Computed values

Crystal	System	Theory	Remark	Bader atomic charge q(O) in the electronic ground state [e]	O Bader charge (core-hole state, incl. hole charge) [e]
monoclinic HfO2(-111) hydroxylated to 2.3 bridged and 2.3 terminal OH groups/nm²	surface O atom (bonded to H and Hf, and to Ga of the adsorbate; 0.1 Å above the adsorbate-free surface's top heavy atom) beside the adsorbed product of the step O-GaEt2* + H2O → O-GaEt(OH)* + C2H6 (earlier: GaEt3 binds at O-H and loses Et as C2H6), coverage 0.76 × 10¹⁴ cm⁻²	r2SCAN on r2SCAN+rVV10 geometries	the product may have lower forms	-1.31	-0.82